DFT results

Within r²SCAN+rVV10, Ge1 La4 Te3 in Cmmm, no. 65 is found to have an elastic stiffness C11 of 99.3 GPa, an elastic stiffness C12 of 16.2 GPa, an elastic stiffness C13 of 61.7 GPa, an elastic stiffness C22 of 146 GPa, an elastic stiffness C23 of 15.2 GPa and an elastic stiffness C33 of 102 GPa.
Cu1 Ga2 Y1 in Cmmm, no. 65 was studied in r²SCAN, where its elastic stiffness C44 equals 60.1 GPa, its elastic stiffness C55 equals 53.1 GPa and its elastic stiffness C66 equals 68.2 GPa.
Within r²SCAN, Ge5 La8 S1 in I-4, no. 82 is found to have an elastic stiffness C11 of 97.6 GPa, an elastic stiffness C12 of 40.1 GPa, an elastic stiffness C13 of 30.0 GPa, an elastic stiffness C33 of 87.5 GPa, an elastic stiffness C44 of 23.7 GPa and an elastic stiffness C66 of 22.7 GPa.
Within r²SCAN+rVV10, C34H20F4O2 in P-1, no. 2 is found to have an elastic stiffness C45 of -1.6 GPa, an elastic stiffness C46 of 1.4 GPa and an elastic stiffness C56 of 4.9 GPa.
Within r²SCAN, Ge1 La2 Sn1 in P21/m, no. 11 is found to have an elastic stiffness C46 of 15.4 GPa.
Co1 Se3 Y4 in P2/c, no. 13 was studied in r²SCAN, where its elastic stiffness C46 equals 9.7 GPa.
Within r²SCAN+rVV10, Ni1 O8 Pt3 in R-3m, no. 166 is found to have an elastic stiffness C11 of 364 GPa, an elastic stiffness C12 of 105 GPa, an elastic stiffness C13 of 32.9 GPa, an elastic stiffness C33 of 58.1 GPa, an elastic stiffness C44 of 15.5 GPa and an elastic stiffness C14 of 3.4 GPa.
Nb3BrCl7 in Cm was studied in r²SCAN+rVV10, where its elastic stiffness C11 equals 110 GPa, its elastic stiffness C12 equals 29.2 GPa, its elastic stiffness C13 equals 8.2 GPa, its elastic stiffness C22 equals 109 GPa, its elastic stiffness C23 equals 8.4 GPa and its elastic stiffness C33 equals 29.1 GPa.